Task: estimate the PBE0-D3(BJ) on r2SCAN+rVV10 geometries result for the reaction Al-N + NH3 → Al-NH2 + H-N of one molecule with one Al-N bond in non-crystalline AlN (one 1.86 Å bond, chosen for its low-lying saddle point, between the attacked Al (bonded to 4 N) and the leaving N (bonded to 4 Al, at 86°, 107° and 162° to the bond)) (remark: a learned potential made the glass; the attacked bond doesn't fully break).
Answer: calculated Eg (Γ point, TS) 4.34 eV and calculated Γ-point band gap of the product supercell 4.32 eV

Task: estimate the PBE0-D3(BJ) on r2SCAN+rVV10 geometries result for the reaction Hf-O + HBr → Hf-Br + H-O of one molecule with one Hf-O bond in non-crystalline HfO2 (single 1.92 Å bond picked for low TS energy, attacked Hf 7-fold coordinated by O, leaving O 2-fold coordinated by Hf, bond angle at that O 113°) (remark: a learned potential made the glass).
Answer: calculated zone-centre energy gap of the cell prior to the molecule's arrival 6.44 eV

Q: What does PBE0-D3(BJ) on r2SCAN+rVV10 geometries give for the reaction Ta-O + H2O → Ta-OH + H-O of one molecule with one Ta-O bond in amorphous Ta2O5 (at one 2.06 Å bond picked for a low transition state, with the attacked Ta bonded to 5 O, and the leaving O to 2 Ta at an angle of 139° to the bond) (remark: a learned potential made the glass)?
A: The calculated zone-centre energy gap of the cell prior to the molecule's arrival is 5.52 eV and the calculated cell bandgap at the Γ point with the molecule adjacent, prior to reaction is 5.53 eV.

Q: What does PBE0-D3(BJ) on r2SCAN+rVV10 geometries give for the reaction Si-O + H2O → Si-OH + H-O of one molecule with one Si-O bond in borosilicate glass with a 4:15 molar ratio of boron to silicon (model composition Si30B8O72) (at one 1.63 Å bond picked for a low transition state and for a low product, with the attacked Si bonded to 4 O, and the leaving O to 1 B and 1 Si at an angle of 137° to the bond) (remark: the glass is a bond-switching model)?
A: The calculated zone-centre energy gap of the cell prior to the molecule's arrival is 8.28 eV, the calculated cell bandgap at the Γ point with the molecule adjacent, prior to reaction is 7.88 eV, the calculated Eg (Γ point, TS) is 8.14 eV and the calculated Γ-point band gap of the product supercell is 8.36 eV.

Task: estimate the PBE0-D3(BJ) on r2SCAN+rVV10 geometries result for the reaction Al-O + HF → Al-F + H-O of one molecule with one Al-O bond in non-crystalline Al2O3 (for one 1.85 Å Al–O bond chosen for its low-energy transition state, attacked Al coordinated by 5 O, leaving O by 3 Al, Al–O–Al angles 92° and 145° to that bond) (remark: a learned potential made the glass).
Answer: calculated zone-centre energy gap of the cell prior to the molecule's arrival 6.40 eV and calculated cell bandgap at the Γ point with the molecule adjacent, prior to reaction 6.45 eV

Q: What does PBE0-D3(BJ) on r2SCAN+rVV10 geometries give for the reaction Ca-O + H2O → Ca-OH + H-O of one molecule with one Ca-O bond in amorphous CaMgSi2O6 (at one 2.24 Å bond picked for a low transition state, with the attacked Ca bonded to 5 O, and the leaving O to 1 Si, 1 Mg and 1 Ca at angles of 99° and 107° to the bond) (remark: a learned potential made the glass)?
A: The calculated zone-centre energy gap of the cell prior to the molecule's arrival is 6.59 eV and the calculated cell bandgap at the Γ point with the molecule adjacent, prior to reaction is 6.67 eV.

Task: estimate the PBE0-D3(BJ) on r2SCAN+rVV10 geometries result for the reaction Ti-O + NH3 → Ti-NH2 + H-O of one molecule with one Ti-O bond in non-crystalline TiO2 (for one 1.92 Å Ti–O bond chosen for its low-energy transition state, attacked Ti coordinated by 5 O, leaving O by 3 Ti, Ti–O–Ti angles 105° and 114° to that bond) (remark: a learned potential made the glass).
Answer: calculated zone-centre energy gap of the cell prior to the molecule's arrival 4.96 eV and calculated cell bandgap at the Γ point with the molecule adjacent, prior to reaction 4.94 eV

Q: What does PBE0-D3(BJ) on r2SCAN+rVV10 geometries give for the reaction Hf-N + NH3 → Hf-NH2 + H-N of one molecule with one Hf-N bond in non-crystalline Hf2Si2O5N2 (one 2.06 Å bond chosen for a low-energy saddle point, first shell 3 O + 2 N around the attacked Hf and 4 Hf around the leaving N, whose remaining bonds make angles of 94°, 103° and 136° with that bond) (remark: a learned potential made the glass; the attacked bond doesn't fully break)?
A: The calculated Eg (Γ point, TS) is 5.06 eV and the calculated Γ-point band gap of the product supercell is 5.09 eV.

Q: What does PBE0-D3(BJ) on r2SCAN+rVV10 geometries give for the reaction Si-C + H2O → Si-OH + H-C of one molecule with one Si-C bond in hydrogen-free silicon oxycarbide glass with 9 atomic percent carbon (simulated as Si42C10O64) (at one 1.98 Å bond picked for a low product, with the attacked Si bonded to 3 O and 1 C, and the leaving C to 4 Si at angles of 108°, 108° and 120° to the bond) (remark: the glass is a bond-switching model)?
A: The calculated zone-centre energy gap of the cell prior to the molecule's arrival is 6.71 eV, the calculated cell bandgap at the Γ point with the molecule adjacent, prior to reaction is 6.83 eV and the calculated Γ-point band gap of the product supercell is 6.93 eV.

Task: estimate the PBE0-D3(BJ) on r2SCAN+rVV10 geometries result for the reaction Si-O + H2O → Si-OH + H-O of one molecule with one Si-O bond in non-crystalline La2Si2O7 (local environment of one typical 1.6 Å bond: 4 O around the attacked Si, 1 Si and 2 La around the leaving O, whose remaining bonds make 124° and 134° with that bond) (remark: a learned potential made the glass).
Answer: calculated zone-centre energy gap of the cell prior to the molecule's arrival 6.96 eV, calculated cell bandgap at the Γ point with the molecule adjacent, prior to reaction 6.92 eV and calculated Γ-point band gap of the product supercell 6.94 eV

Task: estimate the r2SCAN+rVV10 result for the reaction Si-O + HF → Si-F + H-O of one molecule with one Si-O bond in porous low-k organosilicate glass (SiCOH) with two methyl groups per three Si atoms (simulated as Si27C18O45H54) (scissile bond of 1.62 Å chosen to give a low-energy transition structure, attacked Si center bearing 3 O and 1 C, departing O 2-fold coordinated by Si with a bond angle of 136°) (remark: the glass is a bond-switching model).
Answer: calculated zone-centre energy gap of the cell prior to the molecule's arrival 6.22 eV, calculated cell bandgap at the Γ point with the molecule adjacent, prior to reaction 6.28 eV and calculated Γ-point band gap of the product supercell 5.97 eV

Q: What does r2SCAN+rVV10 give for the reaction Si-C + HBr → Si-Br + H-C of one molecule with one Si-C bond in amorphous Si36N22C28H54 (SiCN:H, [H] = 39 at.%) (at one 1.87 Å bond picked for a low product, with the attacked Si bonded to 1 H, 1 N and 2 C, and the leaving C to 4 Si at angles of 104°, 108° and 129° to the bond) (remark: the glass is a bond-switching model; the highest of 2 saddles)?
A: The calculated Eg (Γ point, TS) is 3.97 eV.

Q: What does r2SCAN+rVV10 give for the reaction Si-C + H2O → Si-OH + H-C of one molecule with one Si-C bond in amorphous SiBCN (hydrogen content 8 at.%, cell composition Si28B24N54C8H10) (at a 2.01 Å scissile bond chosen as representative, where the attacked silicon has 2 N and 2 C ligands and the leaving carbon binds 4 Si, its other bonds at 91°, 115° and 117° to this one) (remark: the glass is a bond-switching model; this glass's gap and easiest reactions may be those of defects)?
A: The calculated zone-centre energy gap of the cell prior to the molecule's arrival is 2.25 eV, the calculated cell bandgap at the Γ point with the molecule adjacent, prior to reaction is 1.82 eV, the calculated Eg (Γ point, TS) is 1.89 eV and the calculated Γ-point band gap of the product supercell is 2.22 eV.

Q: What does PBE0-D3(BJ) on r2SCAN+rVV10 geometries give for the reaction Si-F + NH3 → Si-NH2 + HF of one molecule with one Si-F bond in fluorosilicate glass (SiOF) with 7% F (modelled as Si36F8O68) (at one 1.58 Å bond picked for a low transition state, with the attacked Si bonded to F at 1.58, O at 1.60, O at 1.61 and O at 1.62 Å, and the leaving F to Si at 1.58 Å, the 2nd of 2 such) (remark: the glass is a bond-switching model)?
A: The calculated zone-centre energy gap of the cell prior to the molecule's arrival is 8.45 eV, the calculated cell bandgap at the Γ point with the molecule adjacent, prior to reaction is 8.04 eV and the calculated Γ-point band gap of the product supercell is 6.89 eV.

Q: What does PBE0-D3(BJ) on r2SCAN+rVV10 geometries give for the reaction P-O + NH3 → P-NH2 + H-O of one molecule with one P-O bond in Si32P4O74 supercell representing PSG with Si/P = 8 (single site chosen for a low-energy product: bond length 1.58 Å, P under attack bound to 4 O, departing O bound to 1 P and 1 Si with a bond angle of 147°) (remark: the glass is a bond-switching model)?
A: The calculated zone-centre energy gap of the cell prior to the molecule's arrival is 7.85 eV, the calculated cell bandgap at the Γ point with the molecule adjacent, prior to reaction is 7.82 eV and the calculated Γ-point band gap of the product supercell is 7.75 eV.

Task: estimate the r2SCAN+rVV10 result for the reaction Si-N + H2 → Si-H + H-N of one molecule with one Si-N bond in non-crystalline Si3N4 (representative scissile bond of 1.74 Å, attacked Si center 4-fold coordinated by N, departing N 3-fold by Si, angled 109° and 130° from that bond) (remark: a learned potential made the glass; the attacked bond doesn't fully break).
Answer: calculated Eg (Γ point, TS) 3.29 eV and calculated Γ-point band gap of the product supercell 3.30 eV

Task: estimate the PBE0-D3(BJ) on r2SCAN+rVV10 geometries result for the reaction Si-O + HF → Si-F + H-O of one molecule with one Si-O bond in non-crystalline Si4O5N2 (one typical bond, r = 1.61 Å, θ(Si–O–Si) = 167°, nearest neighbors of attacked Si: 2 O and 2 N, of leaving O: 2 Si) (remark: a learned potential made the glass; a higher saddle may lie on the way).
Answer: calculated Eg (Γ point, TS) 6.12 eV

Q: What does PBE0-D3(BJ) on r2SCAN+rVV10 geometries give for the reaction Si-O + HCl → Si-Cl + H-O of one molecule with one Si-O bond in non-crystalline Si2N2O (one typical bond, r = 1.63 Å, θ(Si–O–Si) = 135°, nearest neighbors of attacked Si: 2 O and 2 N, of leaving O: 2 Si) (remark: a learned potential made the glass)?
A: The calculated zone-centre energy gap of the cell prior to the molecule's arrival is 5.38 eV.

Q: What does PBE0-D3(BJ) on r2SCAN+rVV10 geometries give for the reaction Si-Si + H2O → Si-OH + H-Si of one molecule with one Si-Si bond in amorphous hydrogenated silicon-rich nitride (SiN:H) with 13 atomic percent hydrogen (simulation cell Si52N56H16) (for cleavage of one 2.6 Å bond chosen for its low TS energy, with attack on Si bound to 2 N and 2 Si, the leaving-group Si joined to 1 N and 3 Si at 109°, 112° and 126° to the cleaved bond) (remark: the glass is a bond-switching model)?
A: The calculated zone-centre energy gap of the cell prior to the molecule's arrival is 4.08 eV, the calculated cell bandgap at the Γ point with the molecule adjacent, prior to reaction is 4.09 eV, the calculated Eg (Γ point, TS) is 3.65 eV and the calculated Γ-point band gap of the product supercell is 4.23 eV.

Q: What does PBE0-D3(BJ) on r2SCAN+rVV10 geometries give for the reaction Si-O + HF → Si-F + H-O of one molecule with one Si-O bond in amorphous SiO2 with one OH group to six Si (modelled as Si36O75H6) (at one 1.61 Å bond picked for a low transition state, with the attacked Si bonded to 4 O, and the leaving O to 2 Si at an angle of 130° to the bond) (remark: the glass is a bond-switching model)?
A: The calculated zone-centre energy gap of the cell prior to the molecule's arrival is 8.32 eV and the calculated cell bandgap at the Γ point with the molecule adjacent, prior to reaction is 8.22 eV.

Task: estimate the PBE0-D3(BJ) on r2SCAN+rVV10 geometries result for the reaction Si-H + H2 → Si-H + H2 of one molecule with one Si-H bond in Si44N62H26 model of a-SiN:H with 20% hydrogen content (at one 1.48 Å Si–H bond selected for a low transition-state energy, attacked Si coordinated by 1 H and 3 N, leaving H by 1 Si) (remark: the glass is a bond-switching model).
Answer: calculated zone-centre energy gap of the cell prior to the molecule's arrival 5.73 eV, calculated cell bandgap at the Γ point with the molecule adjacent, prior to reaction 5.85 eV, calculated Eg (Γ point, TS) 5.95 eV and calculated Γ-point band gap of the product supercell 5.73 eV

Q: What does PBE0-D3(BJ) on r2SCAN+rVV10 geometries give for the reaction Si-CH3 + H2 → Si-H + CH4 of one molecule with one Si-CH3 bond in carbon-doped oxide (SiCOH) with one CH3 per Si (amorphous Si22C22O33H66 model) (representative scissile bond of 1.84 Å, attacked Si center bearing 3 O and 1 C, departing C bearing 3 H and 1 Si, angled 110°, 111° and 113° from that bond) (remark: the glass is a bond-switching model)?
A: The calculated zone-centre energy gap of the cell prior to the molecule's arrival is 7.65 eV, the calculated cell bandgap at the Γ point with the molecule adjacent, prior to reaction is 7.73 eV, the calculated Eg (Γ point, TS) is 6.37 eV and the calculated Γ-point band gap of the product supercell is 7.68 eV.

Q: What does PBE0-D3(BJ) on r2SCAN+rVV10 geometries give for the reaction Si-O + H2O → Si-OH + H-O of one molecule with one Si-O bond in densified form of amorphous SiO2 (single 1.62 Å bond picked for low TS energy, attacked Si 4-fold coordinated by O, leaving O 2-fold coordinated by Si, bond angle at that O 138°) (remark: the glass is a bond-switching model)?
A: The calculated zone-centre energy gap of the cell prior to the molecule's arrival is 8.34 eV, the calculated cell bandgap at the Γ point with the molecule adjacent, prior to reaction is 7.72 eV, the calculated Eg (Γ point, TS) is 8.07 eV and the calculated Γ-point band gap of the product supercell is 8.07 eV.

Q: What does PBE0-D3(BJ) on r2SCAN+rVV10 geometries give for the reaction Si-O + HF → Si-F + H-O of one molecule with one Si-O bond in amorphous SiO_x (x = 1.5) in a supercell of composition Si44O66 (for a single 1.66 Å bond selected for its low transition-state energy, attacked Si coordinated by 3 O and 1 Si, leaving O by 2 Si, Si–O–Si angle 121°) (remark: the glass is a bond-switching model; the highest of 2 saddles)?
A: The calculated Eg (Γ point, TS) is 4.57 eV.

Q: What does PBE0-D3(BJ) on r2SCAN+rVV10 geometries give for the reaction Si-CH3 + HCl → Si-Cl + CH4 of one molecule with one Si-CH3 bond in hydrogenated amorphous silicon-carbon alloy (a-SiC:H) with 42 at.% H (model composition Si40C44H60) (at one 1.88 Å bond picked for a low transition state and as typical, with the attacked Si bonded to 4 C, and the leaving C to 3 H and 1 Si at angles of 106°, 108° and 120° to the bond) (remark: the glass is a bond-switching model; a higher saddle may lie on the way)?
A: The calculated Eg (Γ point, TS) is 4.33 eV.

Task: estimate the PBE0-D3(BJ) on r2SCAN+rVV10 geometries result for the reaction Si-O + HBr → Si-Br + H-O of one molecule with one Si-O bond in OSG (SiCOH) with a Si-CH2-Si to Si-O-Si ratio of 1:3 (Si32C16O48H32 cell) (attack on Si bonded to 4 O, cleaving one typical 1.62 Å bond to O that bridges 2 Si at 136°) (remark: the glass is a bond-switching model; the attacked bond doesn't fully break).
Answer: calculated Eg (Γ point, TS) 6.37 eV and calculated Γ-point band gap of the product supercell 6.75 eV

Task: estimate the r2SCAN+rVV10 result for the reaction Hf-O + HCl → Hf-Cl + H-O of one molecule with one Hf-O bond in amorphous HfSiO4 (at one 1.95 Å bond picked for a low product, with the attacked Hf bonded to 6 O, and the leaving O to 2 Hf at an angle of 107° to the bond) (remark: a learned potential made the glass; the molecule splits at another bond first; the attacked bond doesn't fully break).
Answer: calculated Γ-point band gap of the product supercell 4.61 eV

Q: What does r2SCAN+rVV10 give for the reaction Ti-O + H2O → Ti-OH + H-O of one molecule with one Ti-O bond in amorphous TiSi2O6 (at one 1.79 Å bond picked as typical, with the attacked Ti bonded to 4 O, and the leaving O to 1 Si and 1 Ti at an angle of 165° to the bond) (remark: a learned potential made the glass; the attacked bond doesn't fully break)?
A: The calculated Eg (Γ point, TS) is 3.74 eV and the calculated Γ-point band gap of the product supercell is 3.62 eV.

Q: What does PBE0-D3(BJ) on r2SCAN+rVV10 geometries give for the reaction Ta-N + H2O → Ta-OH + H-N of one molecule with one Ta-N bond in non-crystalline Ta3N5 (at one representative 2.09 Å Ta–N bond, attacked Ta coordinated by 5 N, leaving N by 4 Ta at 97°, 99° and 148° to that bond) (remark: a learned potential made the glass)?
A: The calculated zone-centre energy gap of the cell prior to the molecule's arrival is 3.05 eV and the calculated cell bandgap at the Γ point with the molecule adjacent, prior to reaction is 3.02 eV.

Task: estimate the PBE0-D3(BJ) on r2SCAN+rVV10 geometries result for the reaction Si-O + H2 → Si-H + H-O of one molecule with one Si-O bond in BPSG with an atomic ratio B:P:Si = 3:2:14 (modeled as Si28B6P4O75) (single 1.61 Å bond picked for low TS energy, attacked Si 4-fold coordinated by O, leaving O 2-fold coordinated by Si, bond angle at that O 149°) (remark: the glass is a bond-switching model).
Answer: calculated zone-centre energy gap of the cell prior to the molecule's arrival 7.63 eV, calculated cell bandgap at the Γ point with the molecule adjacent, prior to reaction 7.67 eV, calculated Eg (Γ point, TS) 6.71 eV and calculated Γ-point band gap of the product supercell 7.70 eV

Q: What does PBE0-D3(BJ) on r2SCAN+rVV10 geometries give for the reaction Si-Si + H2 → Si-H + H-Si of one molecule with one Si-Si bond in hydrogenated amorphous silicon (a-Si:H) containing 10% hydrogen (H12Si108 supercell) (at one 2.43 Å bond picked for a low product, with the attacked Si bonded to 4 Si, and the leaving Si to 4 Si at angles of 62°, 91° and 119° to the bond) (remark: a learned potential made the glass; the highest of 2 saddles; a higher saddle may lie on the way)?
A: The calculated Eg (Γ point, TS) is 1.91 eV.

Task: estimate the PBE0-D3(BJ) on r2SCAN+rVV10 geometries result for the reaction Al-O + H2O → Al-OH + H-O of one molecule with one Al-O bond in non-crystalline Al2SiO5 (representative scissile bond of 1.81 Å, attacked Al center 4-fold coordinated by O, departing O 3-fold by Al, angled 110° and 115° from that bond) (remark: a learned potential made the glass).
Answer: calculated zone-centre energy gap of the cell prior to the molecule's arrival 6.62 eV and calculated cell bandgap at the Γ point with the molecule adjacent, prior to reaction 6.51 eV